Compound  Symmetry  System  Functional  Remark  Result
ZnScIrPt  F-43m  -  r²SCAN  -  density of electronic states g(E) within roughly 0.2 eV on either side of the Fermi level 0.298 states/eV per atom; mean magnitude of the group velocity on the Fermi surface 4.417 10⁵ m/s; direction-averaged ω_p 3.804 eV; ρ × λ (directional average) 23.30 10⁻¹⁶ Ω m²
Hf₂MoIn  P4/mmm, no. 123  under 4 GPa  r²SCAN  -  density of electronic states g(E) within roughly 0.2 eV on either side of the Fermi level 0.499 states/eV per atom; mean magnitude of the group velocity on the Fermi surface 4.543 10⁵ m/s
K₂ScSbTe₄  P2/m, no. 10  -  PBEsol  -  ΔH_f -0.88 eV atom⁻¹
InGaN2  P-4m2  +1% biaxial strain in the (100) plane  GFN1-xTB (tight binding)  -  strain energy 1.465 meV per atom; mean in-plane stress σ_∥ (positive = tensile) 1.548 GPa
Ag₂ICl  P4/mmm, no. 123  -  WC  doubtful: it includes the strain energy of another functional's geometry  energy of mixing ΔE_mix (reference states: AgCl and AgI, both in space group Fm-3m) 21.10 meV per atom
Ag₂HfCl₂Br₄  C2/m, no. 12  -  r²SCAN  -  ΔH_f -1.28 eV atom⁻¹
NbRuIrCo  Pmmm, no. 47  -  HSEsol  -  calculated electronic band gap 0.00 eV
Sc₂SeS  P6₃/mmc, no. 194  -  PET-OMat-S (machine-learned potential)  -  Θ_D (elastic) 427.7 K